Calculations on Ag7Ga2 (P-31m, no. 162) with DFT (r2SCAN) yield a 450 nm reflectance of 74 %, a 550 nm reflectance of 76 %, a 633 nm reflectance of 81 % and a 650 nm reflectance of 81 %.
With DFT (r2SCAN), we obtain for Y2PtAl6Ge4 (R-3m, no. 166) an E_form of -0.65 eV/atom.
With r²SCAN+rVV10, we obtain for Rb2CuHgCl6 (I4/mmm) a me* in the ab plane of 2.4 mₑ and an effective electron mass in the c direction of 2.3 mₑ.
Calculations on Ag3Zn3Al (P6_3/m, no. 176) with DFT (r2SCAN) yield an average QTAIM charge of Ag of -0.46 e, an average QTAIM charge of Zn of 0.12 e and an average QTAIM charge of Al of 1.00 e.
Calculations on Mg3IrAl3Si2 (P-62m, no. 189) with DFT (r2SCAN) yield an electronic density of states at the Fermi level N(EF) of 0.43 per eV per atom.
With DFT (r2SCAN), we obtain for BiTiS2 (R-3m, no. 166) a ρ × λ (worst axis) of 17.8 ×10⁻¹⁶ Ω m².
With r²SCAN+U, we obtain for CeMoO4Cl (Pc, no. 7) a saturation magnetization of 0.11 T.
With DFT (r2SCAN), we obtain for Mg4AgAu3 (R-3m) a ρ × λ (worst axis) of 11.3 ×10⁻¹⁶ Ω m².